{"compound": "Ti(NH2)F4(a) → TiF4(a) + NH2(a), TiN(100), N/Ti termination", "method": "rev-vdW-DF2", "d(Ti–N) at the transition state for the bond being cleaved [Å]": 3.01, "transition-state imaginary-mode wavenumber with immobile slab atoms, sign dropped [1/cm]": 169, "net charge on the adsorbate at the saddle point (Bader partitioning) [e]": -1.21, "zero-point vibrational energy correction to the forward reaction barrier [eV]": -0.02}